{"formula": "tetragonal Zn7Mg8BaSi16P32", "sg": "P-4", "xc": "LAK", "volume [A^3/atom]": 21}
{"formula": "ScZr2TaPbC3", "sg": "P63mc", "xc": "r²SCAN", "E_form [eV/atom]": -0.9}
{"formula": "orthorhombic CaCs3H5", "sg": "Immm", "xc": "r²SCAN+rVV10", "calculated density [g/cm³]": 3.32, "energy above the lowest-energy combination of other phases [meV/atom]": 17, "cohesion energy [eV/atom]": 2.22}
{"formula": "ReNiSiP", "sg": "P63mc", "xc": "r²SCAN", "calculated E_g [eV]": 0.0}
{"formula": "Zr24OsW7N48", "sg": "Cm", "xc": "r²SCAN", "remark": "the magnetic order is undecided", "magnetic moment [μB/atom]": 0.0}
{"formula": "tetragonal ordered Cd0.5Zn0.5Ge0.5Si0.5N2", "sg": "I-4", "xc": "r²SCAN", "E_form [eV/atom]": -0.5}
{"formula": "ZnWN2", "sg": "P63mc", "xc": "r²SCAN", "bulk modulus K [GPa]": 274}
{"formula": "LiMgAlS3", "sg": "Cc", "xc": "G₀W₀@r²SCAN", "calculated G0W0+SOC direct band gap [eV]": 5.87, "calculated G₀W₀+SOC gap difference E_g(direct) − E_g(fundamental) [eV]": 0.00}
{"formula": "tetragonal Bi2Rh5Ta", "sg": "I4/mmm", "xc": "r²SCAN", "magnetic moment [μB/atom]": 0.0}
{"formula": "trigonal ZnAu2", "sg": "P-3m1", "case": "(0001) surface plane", "xc": "r²SCAN", "surface formation energy [J/m^2]": 0.8}
{"formula": "triclinic NiMn3O8·4H2O", "sg": "P-1", "xc": "PBEsol with ACBN0's U's", "mean ACBN0 U_p of the most electronegative anion [eV]": 6.6}
{"formula": "MoSeS", "sg": "P-6m2", "case": "temperature: 300, doping: 20", "xc": "scattering in proportion to the density of states in r²SCAN with spin-orbit coupling", "S (n-type, 10²⁰ cm⁻³, 300 K, τ ∝ 1/DOS) [μV/K]": -127, "Seebeck coefficient at 300 K and a hole concentration of 10²⁰ cm⁻³ (scattering rate proportional to the DOS) [μV/K]": 119}
{"formula": "orthorhombic selenium dioxide", "sg": "Pbca", "xc": "r²SCAN+rVV10", "E_form [eV/atom]": -0.7, "experimental value": "SeO2 (P42/mbc): formation enthalpy -0.795 eV/atom (298 K)"}
{"formula": "rhombohedral AlInO3", "sg": "R-3", "xc": "G₀W₀@r²SCAN (with r²SCAN's spin-orbit coupling added)", "calculated G0W0+SOC direct band gap [eV]": 5.30, "calculated G₀W₀+SOC gap difference E_g(direct) − E_g(fundamental) [eV]": 0.21}
{"formula": "Y2Se3", "sg": "Immm", "xc": "r²SCAN", "volume [A^3/atom]": 29}
{"formula": "triclinic InZnHgLiSe2S2", "sg": "P1", "xc": "r²SCAN+rVV10", "volume [A^3/atom]": 24}